DFT results

At the DFT-PBEsol level, ScTaAl4 (space group F-43m) shows a heat of formation of -0.34 eV/atom.
At the DFT-HSE06 level, Hf3ZrCN3 (space group P4/mmm) shows a heat of formation of -1.62 eV/atom.
At the DFT-r2SCAN level, NbNiCo4 (space group F-43m) shows a heat of formation of -0.03 eV/atom.
According to DFT-PBEsol, La3Al (space group Pm-3m) has a heat of formation of -0.20 eV/atom.